First-principles data

formula & symmetry & case & method & mean outward displacement of first-shell atoms from the defect site [Å] & maximum host-atom displacement [Å] \\
\hline
WN & P63mc & neutral W vacancy, 36-atom cell & PBE & 0.067 & 0.267 \\
monoclinic Sn$_{3}$SiGe$_{4}$ & No. 8 & neutral V$_\text{Sn}$ defect (site 3 of 3), simulation box of 32 atoms & r2SCAN & -0.259 & 0.604 \\
rhombohedral Cr$_{2}$LaBO$_{6}$ & No. 155 & neutral V$_\text{La}$ defect, simulation box of 40 atoms & PBE & -0.383 & 0.499 \\
SnPtS2Se2 & P3m1 & neutral Se-on-Pt antisite, 24-atom cell & r2SCAN+D3(BJ) & 0.140 & 0.178 \\